* ordered W₀.₇₅Mo₀.₂₅S₀.₅Te₁.₅ [No. 25], substitutional scandium impurity at the tungsten site (Sc_W) (site 3 of 3), 1-in-6 replacement: PET-MAD-S 1.6 (machine-learned potential) (remark: doubtful: it includes the strain energy of another functional's geometry) substitution energy -1.6 eV